Compound  Symmetry  Case  Method  Remark  Result
an adlayer of EtCp on Ni(111)  -  1.32 nm² cell  RPBE//rev-vdW-DF2  not checked against measurements; a forced packing, past saturation  integral formation energy per adsorbate at 3.8 nm⁻², CH4(g)/H2(g) references 8.91 eV
Ru/GaS monolayer with one upper-face S monovacancy (one Ru atom, no substrate)  -  -  HSE06+rVV10 on r2SCAN+rVV10 geometries  the same calculation in r2SCAN+rVV10 missed its lab check; the highest hop lies on one face, not in the crossing  ΔETS for atom permeation, referenced to the gas-phase atom -1.34 eV; ETS for penetration vs. adatom on the pristine sheet -0.06 eV
isolated neutral Be–S diatomic system  -  lowest-energy state found, with respect to the isolated atoms  scalar-relativistic ωB97M-V  not checked against measurements  interatomic potential at 0.3 Å 731.0 eV; interatomic potential at 0.35 Å 515.7 eV; interatomic potential at 0.4 Å 369.8 eV; interatomic potential at 0.45 Å 269.7 eV; interatomic potential at 0.5 Å 200.4 eV; interatomic potential at 0.6 Å 117.2 eV
clean W(110) surface  -  reaction MoCl5 → MoCl4* + Cl* at a full inhibitor layer of trimethoxy(phenyl)silane (bound by SiPh(OMe)3 → SiC9H13O3* + ½ H2; 1.3 per nm²), less one molecule per cell,, simulation cell cross-section 1.48 nm²  optB88-vdW//r2SCAN+rVV10  not checked against measurements; an unconfirmed saddle  apparent barrier (transition state vs. separated reactants) -6.07 eV; transition-state energy relative to the adsorbed state 0.12 eV; change in transition-state energy due to the inhibitor (inhibited − uninhibited, most favorable site on each) -0.07 eV
CSi  F-43m  coherent twin boundary with (111) as the twin plane, rotational twin, 3% out-of-plane tensile strain, constant-stress energetics (work against the stress included), periodic array with 36 Å spacing  TASK on r2SCAN geometries  not checked against measurements; a shift away from the gap comes only from the repetition; not converged with the faults' spacing  calculated BGN -0.057 eV; ΔE_VBM (E_VBM minus that of the perfect crystal) 0.014 eV; conduction band offset relative to the perfect crystal (positive upward) 0.071 eV
bare (-111)-oriented monoclinic HfO2 surface  -  one impact of a neutral 25 eV H atom, incident along the normal, aimed at a point 0.1 Å from the highest Hf atom, on a line that passes 1.69 Å from O at the top and 0.10 Å from Hf 0.9 Å below the top, slab at 0 K  r2SCAN molecular dynamics  one trajectory, not a mean  max. H depth relative to the highest host atom (positive below, negative above) 0.07 Å; projectile–Hf d_min over the whole run 0.84 Å; projectile–O d_min over the whole run 1.58 Å; max. recoil energy (target O atoms) 0.07 eV; max. recoil energy (target Hf atoms) 0.55 eV
SiF3 adsorbed on the Ru (0001) facet  -  -  r2SCAN+rVV10//rev-vdW-DF2  the same calculation in rev-vdW-DF2 missed its lab check  ΔE_form with HF, SiH4 and H2 gases as the energy reference -5.47 eV
Σ3 (111)[1-10] symmetric tilt grain boundary in bcc Fe  -  -  r2SCAN  not checked against measurements; r2SCAN probably overstates its magnetism; a lower structure may exist  reversible work of separation into plain, relaxed crystal faces 4.14 J m-2